First-principles data

| Crystal | Symmetry | System | Method | Density of states within about 0.2 eV of the Fermi level [states/eV per atom] | Mean Fermi velocity [10⁵ m/s] |
|---|---|---|---|---|---|
| W2RuAg | Pmm2 | at 4 GPa | LDA | 0.737 | 3.937 |